Formula & Case & Method & Remark & Binding energy E$_b$ of the germanium 3d5/2 level with respect to the vacuum level of the surface without adsorbates (calibrated to one measured line) [eV] & Ge 3d5/2 CLS relative to the substrate component [eV] \\
\hline
bare Ge(100), with buckled dimers (p(2×2)) & surface Ge atom (bonded to H and 3 Ge; 0.4 Å below the adsorbate-free surface's top heavy atom) beside the adsorbed product of the step N2H4 → NHNH2* + H* (N2H4 dissociates at a bond to H), coverage 0.78 per nm² & HSE06 ΔSCF on r2SCAN+rVV10 geometries & a 3p hole stands in for the 3d one; the product may have lower forms & 33.63 & -0.20 \\